matlockite-type PbFBr, in the PbFCl lattice / PBEsol / average nearest-neighbour interatomic distance: 2.693 Å / average distance from the Br site to its 13 nearest neighbors: 3.291 Å
D019 Ti<sub>3</sub>Ga [P6<sub>3</sub>/mmc], applied [11-20]–[0001] shear of +3% / PBEsol / average nearest-neighbour interatomic distance: 2.755 Å / d<sub>min</sub>(Ti–first shell): 2.747 Å / longest Ti–neighbour distance in the first coordination sphere: 2.884 Å
Hf4SSe7, sheet / PBE / average nearest-neighbour interatomic distance: 2.652 Å / thickness excluding van der Waals radii: 3.223 Å / unit-cell parameter a: 3.760 Å / b-axis lattice constant: 13.01 Å / average distance from the Hf site to its 6 nearest neighbors: 2.672 Å
8H-zinc monosulfide, (10-10) plane strained biaxially by +1%, remaining dimensions unchanged / PBEsol / average nearest-neighbour interatomic distance: 2.333 Å / d<sub>min</sub>(S–first shell): 2.332 Å / longest S–neighbour distance in the first coordination sphere: 2.342 Å
Co<sub>2</sub>PdNi<sub>4</sub> [R-3m], (0001) plane strained biaxially by +2.4%, remaining dimensions unchanged / PBE / average nearest-neighbour interatomic distance: 2.507 Å / d<sub>min</sub>(Co–first shell): 2.481 Å / longest Co–neighbour distance in the first coordination sphere: 2.692 Å
indium(II) telluride [P6<sub>3</sub>/mmc], (0001) plane strained biaxially by -3.6%, remaining dimensions unchanged / PBE+D3(BJ) / average nearest-neighbour interatomic distance: 2.790 Å / d<sub>min</sub>(Te–first shell): 2.821 Å / longest Te–neighbour distance in the first coordination sphere: 2.821 Å
In<sub>3</sub>GaTe<sub>2</sub>Se<sub>2</sub> [P3m1], (0001) plane strained biaxially by +1.5%, remaining dimensions unchanged / PBE+D3(BJ) / average nearest-neighbour interatomic distance: 2.707 Å / d<sub>min</sub>(Ga–first shell): 2.629 Å / longest Ga–neighbour distance in the first coordination sphere: 2.713 Å
TiSSe [P3m1], in the ZrSSe lattice / rVV10 / average nearest-neighbour interatomic distance: 2.550 Å / average distance from the Ti site to its 6 nearest neighbors: 2.580 Å
α-copper indium selenide, (001) plane strained biaxially by +1.5%, remaining dimensions unchanged / PBEsol / average nearest-neighbour interatomic distance: 2.477 Å / d<sub>min</sub>(Se–first shell): 2.422 Å / longest Se–neighbour distance in the first coordination sphere: 2.642 Å
Fe5Co2Ni3 [P4/mmm], +2.25% shear strain between [001] and [110] / PBEsol / average nearest-neighbour interatomic distance: 2.448 Å / d<sub>min</sub>(Co–first shell): 2.434 Å / longest Co–neighbour distance in the first coordination sphere: 2.523 Å
palladous bromide, 2D slab, in the NiBr<sub>2</sub> lattice / r²SCAN / average nearest-neighbour interatomic distance: 2.626 Å / thickness excluding van der Waals radii: 3.111 Å / average distance from the Pd site to its 6 nearest neighbors: 2.626 Å
Mg<sub>3</sub>Se<sub>2</sub>Te [P3m1], (0001) plane strained biaxially by +1.5%, remaining dimensions unchanged / PBEsol / average nearest-neighbour interatomic distance: 2.625 Å / d<sub>min</sub>(Mg–first shell): 2.589 Å / longest Mg–neighbour distance in the first coordination sphere: 2.820 Å
PbSiSb<sub>2</sub> [P3m1], in the PbSiBi<sub>2</sub> lattice / PBEsol / average nearest-neighbour interatomic distance: 2.778 Å / average distance from the Sb site to its 8 nearest neighbors: 3.299 Å
CuAu-ordered In<sub>0.5</sub>Ga<sub>0.5</sub>Sb, applied [110]–[001] shear of +1.8% / PBEsol / average nearest-neighbour interatomic distance: 2.701 Å / d<sub>min</sub>(In–first shell): 2.795 Å / longest In–neighbour distance in the first coordination sphere: 2.806 Å
Ba<sub>3</sub>Zr<sub>2</sub>TiO<sub>9</sub> [P4/mmm], +1% uniaxial deformation along [110], cell otherwise fixed / r²SCAN / average nearest-neighbour interatomic distance: 2.216 Å / d<sub>min</sub>(Ba–first shell): 2.851 Å / longest Ba–neighbour distance in the first coordination sphere: 2.985 Å
NaLiCu<sub>2</sub>O<sub>4</sub> [P-1], (010) plane strained biaxially by +1.5%, remaining dimensions unchanged / PBE / average nearest-neighbour interatomic distance: 1.959 Å / d<sub>min</sub>(Li–first shell): 2.161 Å / longest Li–neighbour distance in the first coordination sphere: 2.456 Å
Hf<sub>2</sub>NbN<sub>3</sub> [P-3m1], in the Hf<sub>2</sub>ZrN<sub>3</sub> lattice / PBE / average nearest-neighbour interatomic distance: 2.258 Å / average distance from the Nb site to its 6 nearest neighbors: 2.291 Å
In<sub>2</sub>Ga<sub>2</sub>As<sub>3</sub>Sb [Cm], (001) plane strained biaxially by -4.5%, remaining dimensions unchanged / PBEsol / average nearest-neighbour interatomic distance: 2.453 Å / d<sub>min</sub>(In–first shell): 2.548 Å / longest In–neighbour distance in the first coordination sphere: 2.709 Å
NiV2O6, sheet, +1% biaxial strain in its plane / PBEsol / average nearest-neighbour interatomic distance: 1.718 Å / thickness excluding van der Waals radii: 6.031 Å / d<sub>min</sub>(O–first shell): 1.640 Å / longest O–neighbour distance in the first coordination sphere: 1.787 Å
Pt4GeSi3 [Cm], +4.5% shear strain between [100] and [001] / PBEsol / average nearest-neighbour interatomic distance: 2.427 Å / d<sub>min</sub>(Ge–first shell): 2.423 Å / longest Ge–neighbour distance in the first coordination sphere: 2.921 Å
Li<sub>2</sub>CuSb [F-43m], (001) plane strained biaxially by +2%, remaining dimensions unchanged / PBEsol / average nearest-neighbour interatomic distance: 2.744 Å / d<sub>min</sub>(Li–first shell): 2.744 Å / longest Li–neighbour distance in the first coordination sphere: 2.744 Å
ZrSSe, sheet, on the lattice of PtSSe / PBE / average nearest-neighbour interatomic distance: 2.597 Å / thickness excluding van der Waals radii: 3.096 Å / average distance from the Zr site to its 6 nearest neighbors: 2.621 Å
nickelous chloride, 2D slab, biaxial strain ε<sub>∥</sub> = -1.2% / PBEsol / average nearest-neighbour interatomic distance: 2.347 Å / thickness excluding van der Waals radii: 2.616 Å / d<sub>min</sub>(Ni–first shell): 2.347 Å / longest Ni–neighbour distance in the first coordination sphere: 2.347 Å
MnNi<sub>2</sub>Ge<sub>2</sub> [Cmcm], (100) plane strained biaxially by -3%, remaining dimensions unchanged / LDA (remark: doubtful) / average nearest-neighbour interatomic distance: 2.267 Å / d<sub>min</sub>(Mn–first shell): 2.470 Å / longest Mn–neighbour distance in the first coordination sphere: 2.653 Å
ordered Hf0.5Zr0.5TeSe, 2D sheet, under an in-plane biaxial strain of -0.8% / PBE / average nearest-neighbour interatomic distance: 2.745 Å / thickness excluding van der Waals radii: 3.419 Å / d<sub>min</sub>(Te–first shell): 2.907 Å / longest Te–neighbour distance in the first coordination sphere: 2.926 Å
Ag<sub>2</sub>TaNbO<sub>6</sub> [R3], (0001) plane strained biaxially by +4.5%, remaining dimensions unchanged / PBEsol / average nearest-neighbour interatomic distance: 2.050 Å / d<sub>min</sub>(Nb–first shell): 1.911 Å / longest Nb–neighbour distance in the first coordination sphere: 2.172 Å
CaHg<sub>5</sub> [F-43m], in the CaGa<sub>5</sub> lattice / PBE / average nearest-neighbour interatomic distance: 2.956 Å / mean distance between the Hg site and its first-shell neighbors: 3.003 Å
MoReS<sub>4</sub>, 2D slab, biaxial strain ε<sub>∥</sub> = -2.4% / PBE / average nearest-neighbour interatomic distance: 2.391 Å / thickness excluding van der Waals radii: 3.364 Å / d<sub>min</sub>(Mo–first shell): 2.407 Å / longest Mo–neighbour distance in the first coordination sphere: 2.449 Å
In<sub>2</sub>Ga<sub>2</sub>SSe<sub>3</sub>, 2D slab, biaxial strain ε<sub>∥</sub> = +1.2% / r²SCAN / average nearest-neighbour interatomic distance: 2.528 Å / thickness excluding van der Waals radii: 5.069 Å / d<sub>min</sub>(Ga–first shell): 2.510 Å / longest Ga–neighbour distance in the first coordination sphere: 2.625 Å
Zr<sub>2</sub>CN [Pmmm], in the Nb<sub>2</sub>CN lattice / PBE / average nearest-neighbour interatomic distance: 2.208 Å / average distance from the Zr site to its 6 nearest neighbors: 2.228 Å
Ir<sub>4</sub>Ni<sub>4</sub>Ge<sub>3</sub>Si<sub>5</sub> [Pm], applied [100]–[001] shear of +1.8% / PBEsol / average nearest-neighbour interatomic distance: 2.355 Å / d<sub>min</sub>(Ni–first shell): 2.274 Å / longest Ni–neighbour distance in the first coordination sphere: 2.958 Å
WAsI [Pm], (001) plane strained biaxially by -4.5%, remaining dimensions unchanged / r2SCAN+D3(BJ) / average nearest-neighbour interatomic distance: 2.620 Å / d<sub>min</sub>(I–first shell): 2.711 Å / longest I–neighbour distance in the first coordination sphere: 2.843 Å